r²SCAN+rVV10 gives the (100) surface plane of Cd16TeS15 in Im-3m a specific surface energy of 0.52 J m⁻².

r²SCAN+rVV10 gives the (110) surface plane of Li3VO4 (lithium orthovanadate) in P-43m a specific surface energy of 1.06 J m⁻².

r2SCAN predicts that the (001) surface plane of Sc8Si4S5 in C2/m has a specific surface energy of 0.49 J m⁻².

r2SCAN predicts that the (0001) surface plane of Zr4C3O2 in R-3m has a specific surface energy of 0.37 J m⁻².

r2SCAN gives the (01-11) surface of BeHfN2 in P3m1 (remark: may be polar) a specific surface energy of 1.44 J m⁻².

r2SCAN predicts that the (011) surface plane of Li18Cd11Sn9AsHS39 in P1 (remark: perhaps lowered by a distortion) has a specific surface energy of 0.38 J m⁻².

r²SCAN+rVV10 gives the (001) surface plane of Cs2Zn3Se4 (cesium zinc selenide) in Ibam a specific surface energy of 0.38 J m⁻².

r2SCAN gives the (111) surface plane of Sc4Ir7As6 (scandium iridium arsenide) in Im-3m a specific surface energy of 1.10 J m⁻².